Pt2PTe2 in #194
functional: r2SCAN+rVV10
V/N: 21.3 Å³ per atom

Ba2ZnCoO2Te2 in P3m1
functional: r2SCAN+rVV10
largest spin magnetic moment in an atom-centered sphere: 2.13 Bohr magnetons

MgNb2Ru5B2 in #127
functional: DFT (r2SCAN)
V/N: 13.0 Å³ per atom

BiSbO3 in #15
functional: DFT (r2SCAN)
effective mass of electrons: 1.10 m₀

SrMg8Ga4 in #139
functional: DFT (r2SCAN)
average partial charge on strontium by Bader partitioning: 1.22 e
average partial charge on gallium by Bader partitioning: -2.43 e

Fr2NaYbF6 in #225
functional: DFT (r2SCAN)
average partial charge on francium by Bader partitioning: 0.93 e
average partial charge on sodium by Bader partitioning: 0.91 e
average partial charge on ytterbium by Bader partitioning: 2.29 e
average partial charge on fluorine by Bader partitioning: -0.84 e

BaZnIn2Sn in #44
functional: DFT (r2SCAN)
ρ × λ (worst axis): 57.2 ×10⁻¹⁶ Ω m²

La3Ag4P4O2 in I4/mmm
functional: DFT (r2SCAN)
CIE 1976 lightness: 67
CIE 1976 a* coordinate: 2
CIELAB b*: -9
C* (CIELAB color): 9

Mg8Zn2Al in Immm
functional: DFT (r2SCAN)
real dielectric function ε1(633 nm): -33
imaginary dielectric function ε2(633 nm): 26

V6Ge2B in P-62m
functional: DFT (r2SCAN)
elastic shear modulus: 110 GPa
E: 272 GPa
Poisson ratio: 0.24
density ρ: 6.68 g/cm3
B: 170 GPa
Ranganathan–Ostoja-Starzewski anisotropy index: 0.03

Ag2ZnIn in #99
functional: DFT (r2SCAN)
formation energy per atom: 0.00 eV/atom

C3H6K2N10O4 in P-1
functional: r2SCAN + spin-orbit coupling
hole-band spin splitting: 0.00 meV
valence-band linear Rashba/Dresselhaus spin-splitting coefficient: 0.00 eV Å
energy separation of the spin-split conduction bands: 0.00 meV
spin-splitting parameter α of the conduction band: 0.00 eV Å

CmCoH4 in #63
functional: r2SCAN shifted to the HSE06 gap
long-wavelength index of refraction: 3.06
clamped-ion dielectric permittivity ε(∞): 9.34
n at 589 nm: 3.63
long-wavelength birefringence: 0.115
589 nm birefringence: 0.101
optical absorption edge at 1 μm⁻¹ (direct transitions only): 1.71 eV

Sc4Au2In5 in #10
functional: DFT (r2SCAN)
remark: metallic, and in good metals electrons carry most of the heat
Pugh's ratio B/G: 1.89
speed of longitudinal sound waves: 4.09 km/s
transverse sound velocity: 2.28 km/s
average sound velocity: 2.54 km/s
Debye temp.: 270 K
minimum lattice thermal conductivity: 0.61 W/mK

La4Rh2Zn5 in #10
functional: DFT (r2SCAN)
average partial charge on lanthanum by Bader partitioning: 1.30 e
average partial charge on rhodium by Bader partitioning: -1.28 e
average partial charge on zinc by Bader partitioning: -0.53 e

Sc2CPo in P63/mmc
functional: DFT (r2SCAN)
DOS at EF with SOC: 0.42 per eV per atom